Computed values

| Formula | Space group | Case | Functional | Remark | Result |
|---|---|---|---|---|---|
| rhombohedral Bi2Te3 | R-3m | interstitial Ru | r2SCAN+rVV10 with HSE06 band edges | a lower state may be missing; spin-orbit coupling matters here, and is left out; less sure for a partly filled d or f shell; a charge may not be stable; this method missed its lab check | (2+/3+) thermodynamic transition level above the valence band edge 0.00 eV; (2+/3+) thermodynamic transition level below the conduction band edge 0.84 eV; (+/2+) thermodynamic transition level above the valence band edge 0.55 eV; (+/2+) thermodynamic transition level below the conduction band edge 0.30 eV; (0/+) thermodynamic transition level above the valence band edge 0.69 eV; (0/+) thermodynamic transition level below the conduction band edge 0.15 eV |
| α-cristobalite SiO₂(101) surface with 4.9 single silanol groups per nm² | - | band of the O-H stretch of weakly hydrogen-bonded OH bonded to In and Si (one mode per cell) at the reacting site after the step O-SiMe3* + InMe3 → O-InMe2* + SiMe4 (earlier: SiMe3(NMe2) binds at O-H and loses NMe2 as HNMe2), slab model with a cell area of 1.6 nm² | DFT-PBEsol | such values missed their lab check in r2SCAN+rVV10; another conformer than in r2SCAN+rVV10; the product may have lower forms | harmonic normal-mode frequency 3384 cm^-1 |
| interstitial H in amorphous In-Ga-Zn oxide (In:Ga:Zn = 2:1:3) | - | mean over 3 sites with 2 Zn around the site | DFT-HSE06 | a learned potential made the glass; not checked against measurements; in r2SCAN it would probably ionise first at some sites; a larger cell would probably lower r2SCAN's barrier at most sites | ΔE‡ of the lowest-barrier hop from H on metal to hydroxyl, defect charge -1 1.04 eV |
| cubic diamond (C) | - | Mg–N complex (Mg_C–N_C), net charge 0, electron spin 1/2, roughly Cs local symmetry | r2SCAN on HSE06 geometries | - | N↑ − N↓ summed over all C atoms 0.94 electrons; N↑ − N↓ summed over all Mg atoms 0.06 electrons; N↑ − N↓ summed over all N atoms 0.00 electrons |